Simulation summary

The reaction O-AlEt(OH)* + H2O → O-Al(OH)2* + C2H6 (co-reactant's ligand exchange; following O-H* + AlEt3 → O-AlEt2* + C2H6 and then O-AlEt2* + H2O → O-AlEt(OH)* + C2H6; the grafted Al is bonded to one O and one OH of the surface) on hydroxylated α-cristobalite SiO$_{2}$(101) (single silanols, 4.9 OH/nm²) (computational cell spanning 1.63 nm^2) was studied in transition-state theory on HSE06-D3(BJ)//r²SCAN+rVV10 (remark: r2SCAN+rVV10 missed its lab check on barriers), where its log10 of the reaction rate per free site (s⁻¹) from the gas phase at 1 Torr and 200 °C equals -1.3, its log10 of the reaction rate per free site (s⁻¹) from the gas phase at 1 Torr and 300 °C equals -0.7, its log10 of the reaction rate per free site (s⁻¹) from the gas phase at 1 Torr and 400 °C equals -0.3, its log10 of the rate constant (s⁻¹) for reaction from the adsorbed state at 100 °C equals -4.8, its log10 of the rate constant (s⁻¹) for reaction from the adsorbed state at 200 °C equals -1.1 and its log10 of the rate constant (s⁻¹) for reaction from the adsorbed state at 300 °C equals 1.3.